DFT results

At the DFT-r2SCAN level, Lu2InGaC2O2 (space group P3m1) shows an electron effective mass of 0.29 m₀.